Br atom loss from gaseous SiClBrI to form SiClI | r2SCAN-D4//ωB97X-D3(BJ) (remark: not checked against measurements) | bond strength (BDE, 0 K) 2.52 eV
the gas-phase dissociation B(OMe)3 → B(OMe)2 + OCH3 | PBE0-D3(BJ)//ωB97X-D3(BJ) (remark: not checked against measurements) | bond strength (BDE, 0 K) 5.49 eV
reaction Ni(CO)2(OH2)(g) → Ni(CO)2(g) + H2O(g) | ωB97M-V//ωB97X-D3(BJ) (remark: not checked against measurements) | bond strength (BDE, 0 K) 0.49 eV
F atom loss from gaseous WF4 to form WF3 | ωB97M-V//ωB97X-D3(BJ) (remark: not checked against measurements; a ground state's spin is unsure) | bond strength (BDE, 0 K) 5.51 eV
gas-phase dissociation BH2(OtBu) → BH(OtBu) + H | B2GP-PLYP-D3(BJ)//ωB97X-D3(BJ) (remark: not checked against measurements) | bond strength (BDE, 0 K) 4.31 eV
reaction Sb(SiH3)2(g) → Sb(SiH3)(g) + SiH3(g) | CCSD(T)//ωB97X-D3(BJ) (remark: not checked against measurements) | bond strength (BDE, 0 K) 2.27 eV
the gas-phase dissociation BH2(NEtMe) → BH2 + NEtMe | PBE0-D3(BJ)//ωB97X-D3(BJ) (remark: not checked against measurements) | bond strength (BDE, 0 K) 5.47 eV
gas-phase dissociation GeMe2Et → GeMe2 + C2H5 | r2SCAN-D4//ωB97X-D3(BJ) (remark: not checked against measurements; a structure keeps a stray imaginary mode) | bond strength (BDE, 0 K) 1.87 eV
gas-phase dissociation CoCp(CO)(N2) → CoCp(N2) + CO | r2SCAN-D4//ωB97X-D3(BJ) (remark: not checked against measurements; a ground state's spin is unsure) | bond strength (BDE, 0 K) 1.78 eV
F atom loss from gaseous IrH2F2 to form IrH2F | r2SCAN-D4//ωB97X-D3(BJ) (remark: not checked against measurements) | bond strength (BDE, 0 K) 4.37 eV
Cl atom loss from gaseous NbCl5(PH3) to form NbCl4(PH3) | ωB97M-V//ωB97X-D3(BJ) (remark: not checked against measurements) | bond strength (BDE, 0 K) 2.76 eV
gas-phase dissociation ScH(OMe)2 → ScH(OMe) + OCH3 | r2SCAN-D4//ωB97X-D3(BJ) (remark: not checked against measurements) | bond strength (BDE, 0 K) 4.86 eV